Calculations on KTaSe2 (P63/mmc, No. 194) with r2SCAN+rVV10 yield a shear modulus μ of 46 GPa and a Young's modulus E of 113 GPa.
Calculations on YbNiP (P63/mmc, No. 194) with r²SCAN yield a ρ_calc of 8.69 g/cm3, a signed distance to the hull of all other phases (positive above) of -80 meV atom⁻¹, an atomisation energy per atom of 4.53 eV per atom and a DOS at the Fermi level of 1.42 per eV per atom.
With r²SCAN, we obtain for Sr4Al5SiAsO12 (I-4, No. 82) a shear modulus μ of 38 GPa and a Young's modulus E of 99 GPa.
With DD-r2SCANH with spin-orbit coupling, we obtain for CuInHfS4 (P4122, No. 91) a DD-r2SCANH minimum direct gap minus fundamental gap of 0.00 eV.